DFT-r2SCAN gives Ba2Ag2Zn3 (C2/m) a mean atomic volume of 27.3 Å³ per atom. DFT-r2SCAN predicts that Sc4ZrIn (Pmmm) has a mean atomic volume of 23.6 Å³ per atom. DFT-r2SCAN gives CaPdAu2Ga4 (R-3m) a L* value of 89, a CIELAB red-green coordinate a* of -3, a CIELAB b* (+ yellow, − blue) of 2 and a C* (CIELAB color) of 3. DFT-r2SCAN predicts that Li3P11 (Cm) has a m* of holes at 11° from the a-axis of 0.45 m_e, a hole mass along the b-axis of 0.85 m_e and a m* of holes at 11° from the normal to (001) of 1.3 m_e. DFT-r2SCAN predicts that YHfGe4 (Amm2) has a G-modulus of 66.9 GPa, a Young's modulus of elasticity of 163 GPa, a Poisson's coefficient ν of 0.22, a ρ_calc of 7.91 g/cc, a K of 96.0 GPa and a universal anisotropy factor AU of 0.40. DFT-r2SCAN predicts that the 155Gd nuclear gamma resonance (NGR) spectrum of Gd7LuO12 (I2_12_12_1) has a ⟨δ⟩ relative to the SmPd3 source of 0.49 mm/s. DFT-r2SCAN gives Ba3Rh(CN)3 (P63/m) an electric field gradient Vzz at Ba of 10.5 ×10²¹ V/m², a Ba-site field-gradient asymmetry parameter of 0.44, an absolute value of the nuclear quadrupole coupling constant of barium of 59.9 MHz, a highest Ba NQR frequency of 30.9 MHz, an electric field gradient Vzz at Rh of 9.01 ×10²¹ V/m² and a Rh-site field-gradient asymmetry parameter of 0.00. r2SCAN+rVV10 gives C32H22As2N4O2 (P-1) a convex hull distance ΔE_hull of 271 meV/atom, an E_coh of 5.27 eV per atom and a ρ_calc of 1.70 g/cc. r2SCAN+rVV10 predicts that K2NaInAs2 (Ibam) has a single-crystal elastic constant C11 of 45.5 GPa, a single-crystal elastic constant C12 of 16.8 GPa, a single-crystal elastic constant C13 of 11.1 GPa, a single-crystal elastic constant C22 of 43.6 GPa, a single-crystal elastic constant C23 of 17.4 GPa and a single-crystal elastic constant C33 of 49.4 GPa. DFT-r2SCAN predicts that Cu4Ge (Imma) has an E_f of 0.06 eV per atom. DFT-r2SCAN gives UOs2 (P6_3/mmc) a N(EF) including spin-orbit coupling of 1.28 per eV per atom. DFT-r2SCAN predicts that Ga3PSe3 (Pmn21) has a single-crystal elastic constant C11 of 115 GPa, a single-crystal elastic constant C12 of 8.8 GPa, a single-crystal elastic constant C13 of 29.1 GPa, a single-crystal elastic constant C22 of 91.0 GPa, a single-crystal elastic constant C23 of 28.2 GPa and a single-crystal elastic constant C33 of 71.0 GPa. DFT-r2SCAN predicts that Mg2ZnInGa (P21/m) has a mean Bader atomic volume of magnesium of 7.8 Å³, a mean Bader atomic volume of zinc of 23.1 Å³, a mean Bader atomic volume of indium of 37.0 Å³ and a mean Bader atomic volume of gallium of 27.3 Å³. DFT-r2SCAN gives Y4CoGa3 (Pmm2) (remark: metallic, and in good metals electrons carry most of the heat) a bulk/shear modulus ratio of 1.93, a longitudinal sound velocity vL of 4.53 km s⁻¹, a transverse elastic wave velocity vt of 2.51 km s⁻¹, an average speed of sound of 2.79 km s⁻¹, a Debye temperature of 292 K and a κL,min of 0.65 W/(m·K). r2SCAN+rVV10 predicts that GaCrSe3 (P2_1/m) has an average electron effective mass of 1.90 m_e. DFT-r2SCAN predicts that EuDyCuS3 (Pnma) has an average electron effective mass of 0.83 m_e. r2SCAN+rVV10 gives VN3S2Cl2 (P-1) an E_f of -0.40 eV per atom. r2SCAN+U+rVV10 predicts that LiV3I8 (R-3m) has a site-resolved magnetic moment (V) of 2.52 μB. r2SCAN+rVV10 gives CsZnCrTe3 (P2_1/m) an absolute value of the spin moment μS at the Cr site (SOC included) of 3.23 μB and a net spin moment μS from a spin-orbit calculation of 3.01 μB per formula unit. DFT-r2SCAN gives BiIn2MoO8 (Cmmm) a density of states at the Fermi level of 0.13 per eV per atom. DFT-r2SCAN gives CaPd2Au (P4/mmm) a width of the hyperbolic region of 0.00 eV and an average imaginary part of the interband relative permittivity (800–2500 nm) of 9.0. DFT-r2SCAN predicts that ordered Hf0.75Ti0.25Zn3 (P4/mmm) has a N(EF) including spin-orbit coupling of 0.56 per eV per atom and a cohesive energy including spin-orbit coupling of 2.74 eV per atom. DFT-r2SCAN predicts that rubidium molybdate (C2/m) has a mean net atomic charge of Rb from Bader analysis of 0.88 e, a mean net atomic charge of Mo from Bader analysis of 2.65 e and a mean net atomic charge of O from Bader analysis of -1.10 e. DFT-r2SCAN predicts that VW5Cr4 (P4/mmm) has a ρλ figure of merit along the worst transport axis of 13.6 ×10⁻¹⁶ Ω m². r2SCAN+rVV10 gives the 189Os Mössbauer spectrum of Tl2OsCl6 (I4/mmm) an isomer shift δ at the Os site referred to the iridium-189 source of 0.93 mm/s. DFT-r2SCAN gives Ti6IrZn5 (Cmmm) (remark: metallic, and in good metals electrons carry most of the heat) a bulk/shear modulus ratio of 2.80, a longitudinal sound velocity vL of 5.31 km s⁻¹, a transverse elastic wave velocity vt of 2.61 km s⁻¹, an average speed of sound of 2.93 km s⁻¹, a Debye temperature of 353 K and a κL,min of 0.96 W/(m·K). r2SCAN+U predicts that distorted infinite-layer CaFeO2 has an n-type DOS effective mass of 0.57 m_e, an effective DOS Nc (T = 300 K) of 1.1e+19 cm⁻³, a splitting between the lowest CB and the next like-spin CB of 0.72 eV, a hole mass of 3.7 m_e, a density of states effective mass of holes of 8.4 m_e and an effective density of states in the valence band at 300 K of 6.1e+20 cm⁻³. DFT-r2SCAN gives Co2NiZnC (P4/mmm) a ρλ figure of merit along the worst transport axis of 124 ×10⁻¹⁶ Ω m². DFT-r2SCAN predicts that Cu2HgMnS4 (I-42m) has a Drude plasma energy ħΩ_p of 2.27 eV, an rms electron group velocity at EF of 3.32 ×10⁵ m/s, a ρλ of 36.2 ×10⁻¹⁶ Ω m², a ħω_p,min of 2.16 eV, a maximum plasma energy ħω_p of 2.47 eV and a product of bulk resistivity and mean free path (ρ0λ) along the optimal axis of 32.5 ×10⁻¹⁶ Ω m². DFT-r2SCAN predicts that BiCuF6 (R-3) has a net spin moment of 0.00 μB/atom. DFT-r2SCAN predicts that ordered Ta1.5Nb0.5W (P4/mmm) has an absorptive part of the interband relative permittivity at 3 eV of 17 and an absorptive part of the interband relative permittivity at 5 eV of 22. r2SCAN+rVV10 gives InSnSe2 (I4mm) an absorptive part of the interband relative permittivity at 0.5 eV of 0.00, an absorptive part of the interband relative permittivity at 0.75 eV of 0.21, an absorptive part of the interband relative permittivity at 1 eV of 8.4, an absorptive part of the interband relative permittivity at 1.25 eV of 15, an absorptive part of the interband relative permittivity at 1.5 eV of 15 and an absorptive part of the interband relative permittivity at 2 eV of 12.